{"compound": "the aqueous cleavage of the Si-O bond of SiF3-OSiH3 (a cluster model of SiO2) by HF with H3PO4", "system": "3 further explicit waters, etchant at 1 mol/L, its parts already together, associative path", "method": "ωB97M-V/SMD//B3LYP-D4", "remark": "this method missed its lab check; in ωB97M-V/SMD it lies below a neighboring minimum, so is no barrier from that side", "free energy at 25 °C of the third activated complex (2 hydrogen transfers) with the separated reactants taken as zero [kJ/mol]": 8.1}
{"compound": "the aqueous cleavage of the Si-Ge bond of SiH(GeH3)(OH)-GeH3 (a cluster model of SiGe) by HF", "system": "3 further explicit waters, etchant at 1 mol/L, associative path", "method": "LC-ωPBE-D3(BJ)/SMD//B3LYP-D4", "remark": "this method missed its lab check; in ωB97M-V/SMD it lies below a neighboring minimum, so is no barrier from that side", "free energy at 25 °C of the third activated complex (2 hydrogen transfers) with the separated reactants taken as zero [kJ/mol]": 66.4}
{"compound": "F⁻-promoted hydrolytic cleavage of the Si–N bond of SiF3-N(SiH3)2 (a cluster representing silicon nitride) in water", "system": "3 additional explicit water molecules, 1 M etchant, associative mechanism", "method": "ωB97M-V/SMD//B3LYP-D4", "remark": "this method missed its lab check; in ωB97M-V/SMD it lies below a neighboring minimum, so is no barrier from that side", "free energy at 25 °C of the third activated complex (2 hydrogen transfers) with the separated reactants taken as zero [kJ/mol]": 14.8, "ΔG‡ of TS5 measured from the separated reactants (H-transfer step, 25 °C) [kJ/mol]": 6.3, "ΔG(TS6, Si–N cleavage) vs. separated reactants at 25 °C [kJ/mol]": 1.9}
{"compound": "the aqueous cleavage of the Si-N bond of Si(NH2)2F-NHSiH3 (a cluster model of silicon nitride) by two HF", "system": "3 further explicit waters, etchant at 1 mol/L, its parts already together, associative path", "method": "ωB97M-V/SMD//B3LYP-D4", "remark": "this method missed its lab check; in ωB97M-V/SMD it lies below a neighboring minimum, so is no barrier from that side", "Gibbs free energy of TS3 (Si-F bond formation) relative to the separated reactants at 25 °C [kJ/mol]": -58.4}
{"compound": "aqueous cleavage of the Si-O bond of Si(OH)2(O⁻)-OSiH3 (a cluster model of SiO2 in an alkali) by HF with H3O⁺", "system": "3 additional explicit water molecules, 1 M preassociated etchant, associative pathway", "method": "r2SCAN-D4/SMD//B3LYP-D4", "remark": "this method missed its lab check; in ωB97M-V/SMD it lies below a neighboring minimum, so is no barrier from that side", "G(TS3, Si-O breaking) − ΣG(isolated reactants) at 25 °C [kJ/mol]": -51.6}
{"compound": "cleavage of the Si–O bond by aqueous H2F3⁻ in the SiF3-OSi(OH)3 cluster model of SiO2", "system": "3 additional explicit water molecules, 1 M etchant, associative mechanism", "method": "ωB97M-V/C-PCM//B3LYP-D4", "remark": "this method missed its lab check; in ωB97M-V/SMD it lies below a neighboring minimum, so is no barrier from that side", "Gibbs free energy change at 25 °C from the isolated reactants to the third transition state (transfer of hydrogen) [kJ/mol]": -10.1}
{"compound": "wet-etch step in which aqueous HF and H3O⁺ together break the Si-O bond of the SiGe oxide model SiF3-OGe(OH)3", "system": "3 additional explicit water molecules, 1 M preassociated etchant, associative pathway", "method": "LC-ωPBE-D3(BJ)/SMD//B3LYP-D4", "remark": "this method missed its lab check; in ωB97M-V/SMD it lies below a neighboring minimum, so is no barrier from that side", "Gibbs free energy change at 25 °C from the isolated reactants to the third transition state (transfer of hydrogen) [kJ/mol]": 19.4}
{"compound": "Si nitride Si-N bond cleavage by H2F3⁻ (Si(NHSiH3)2F-NHSiH3 cluster, aqueous phase)", "system": "3 additional explicit water molecules, 1 M etchant, associative mechanism", "method": "ωB97M-V/SMD//B3LYP-D4", "remark": "this method missed its lab check", "G(TS3, Si-N breaking) − ΣG(isolated reactants) at 25 °C [kJ/mol]": 6.5, "free energy of the product complex with respect to the isolated reactants at 25 °C [kJ/mol]": -62.1}
{"compound": "the aqueous cleavage of the Ge-O bond of Ge(OH)2F-OSiH3 (a cluster model of SiGe's oxide) by HF", "system": "3 further explicit waters, etchant at 1 mol/L, associative path", "method": "ωB97M-V/C-PCM//B3LYP-D4", "remark": "this method missed its lab check; in ωB97M-V/SMD it lies below a neighboring minimum, so is no barrier from that side", "free energy at 25 °C of the third activated complex (2 hydrogen transfers) with the separated reactants taken as zero [kJ/mol]": 30.6, "G_rel of the 4th TS (H transfer, 25 °C, zero at separated reactants) [kJ/mol]": 23.8}
{"compound": "aqueous-phase Si–H bond breaking induced by OH⁻ in the Si(GeH3)F2–H cluster representing SiGe", "system": "3 additional explicit water molecules, 1 M etchant, associative mechanism", "method": "ωB97M-V/SMD//B3LYP-D4", "remark": "this method missed its lab check; in ωB97M-V/SMD it lies below a neighboring minimum, so is no barrier from that side", "free energy at 25 °C of the third activated complex (2 hydrogen transfers) with the separated reactants taken as zero [kJ/mol]": 13.2}
{"compound": "F⁻ attack on a Si(CH3)(NH2)2-NHSiH3 cluster representing SiCN with Si–N bond rupture in aqueous medium", "system": "3 additional explicit water molecules, 1 M etchant, associative mechanism", "method": "r2SCAN-D4/SMD//B3LYP-D4", "remark": "this method missed its lab check; in ωB97M-V/SMD it lies below a neighboring minimum, so is no barrier from that side", "G(TS3, Si-N breaking) − ΣG(isolated reactants) at 25 °C [kJ/mol]": 66.4}
{"compound": "the aqueous cleavage of the Si-O bond of SiH3-OSiH3 (a cluster model of hydrogen silsesquioxane) by HF with H3O⁺", "system": "3 further explicit waters, etchant at 1 mol/L, its parts already together, associative path", "method": "LC-ωPBE-D3(BJ)/SMD//B3LYP-D4", "remark": "this method missed its lab check; no saddle was found, so a constrained structure stands in for it", "G(TS3, Si-O breaking) − ΣG(isolated reactants) at 25 °C [kJ/mol]": 33.3}
{"compound": "Si–C bond cleavage in Si(OH)3-CH(SiH3)2 (SiC or SiCO cluster model) via acid hydrolysis with H3O⁺ in water", "system": "dissociative reaction path, 1 M etchant, 3 added explicit waters", "method": "LC-ωPBE-D3(BJ)/SMD//B3LYP-D4", "remark": "this method missed its lab check; no saddle was found, so a constrained structure stands in for it; probably too high, as the hydronium must stay beside the bond", "Gibbs free energy of TS3 (Si-O bond formation) relative to the separated reactants at 25 °C [kJ/mol]": 145.2}
{"compound": "wet-etch step in which HF in water breaks the Ga-P bond of the GaP cluster model Ga(OH)2(H2O)-PH2", "system": "1 further explicit water, etchant at 1 mol/L, a path on which the metal first binds the new group", "method": "PBE0-D3(BJ)/SMD//B3LYP-D4", "remark": "this method missed its lab check; in ωB97M-V/SMD it lies below a neighboring minimum, so is no barrier from that side; includes the metal's uptake of water; the metal may hold too few waters", "G(TS3, Ga-P breaking) − ΣG(isolated reactants) at 25 °C [kJ/mol]": -5.0}
{"compound": "breaking of the silicon-silicon bond in Si(SiH3)2(OH)-SiH3 (a molecular model of silicon) by liquid water", "system": "associative route in pure H₂O, 6 explicit waters in addition to the reactants", "method": "LC-ωPBE-D3(BJ)/SMD//B3LYP-D4", "remark": "this method missed its lab check; in ωB97M-V/SMD it lies below a neighboring minimum, so is no barrier from that side", "Gibbs free energy change at 25 °C from the isolated reactants to the third transition state (transfer of hydrogen) [kJ/mol]": 95.3}
{"compound": "H3O⁺-assisted Si–O scission of Si(OSiH3)2(NH2)-OSiH3 (SiON cluster model) by HF in water", "system": "3 additional explicit water molecules, 1 M preassociated etchant, associative pathway", "method": "r2SCAN-D4/SMD//B3LYP-D4", "remark": "this method missed its lab check; in ωB97M-V/SMD it lies below a neighboring minimum, so is no barrier from that side", "Gibbs free energy change at 25 °C from the isolated reactants to the third transition state (transfer of hydrogen) [kJ/mol]": -22.1}